Simulation summary

A surface Ge atom (bonded to 3 Ge, and to C of the adsorbate; 0.5 Å below the adsorbate-free surface's top heavy atom; one of 2 alike) beside intact adsorbed C2H4 on bare Ge(100) p(2×2) surface with tilted dimers (θ = 0.78 nm⁻²) was studied in r2SCAN+rVV10, where its smallest bond length d(Ge–Ge) equals 2.45 angstrom, its longest Ge–Ge bond equals 2.46 angstrom and its distance from surface Ge to the bonded C atom of the adsorbate equals 2.03 angstrom.